Calculated properties

At the derived from the RPA on a second structure type (on r²SCAN's orbitals) level, orthorhombic NaCaSb in Pnma, #62 shows an absolute value of ΔE_RPA relative to the ZrBeSi structure type of 30 meV/atom.